DFT results

bare Ru(0001), dicarbonyl(cyclopentadienyl)cobalt adsorbed on a full inhibitor layer of (dimethylamino)trimethylsilane (bound by SiMe3(NMe2) → SiC5H14N* + ½ H2; 1.9 per nm²), 1.57 nm² cell, gas at 10 Pa
functional: transition-state theory on optB88-vdW//r2SCAN+rVV10
remark: not checked against measurements; it binds more strongly between the inhibitors; with estimated vibrations
log10 of the equilibrium fractional coverage by the intact molecule, ignoring reactions (250 °C): -9.2

methyl-terminated amorphous SiO$_2$ with residual OH (2.8 Si-CH$_3$ and 1.4 OH per nm²), a model of SiOCH, (cyclopentadienyl)trimethoxohafnium adsorbed, 1.45 nm² periodic slab, gas held at 10 Pa
functional: transition-state theory on rev-vdW-DF2//r2SCAN+rVV10
remark: not checked against measurements; one patch of a glass that a learned potential made; the slab may have a lower form
log10 of the equilibrium fractional coverage by the intact molecule, ignoring reactions (250 °C): -10.0